Simulation summary

GGA-PBEsol gives SnCuF₆ in R3̄, no. 148 a magnetic moment of 0.12 μB per atom.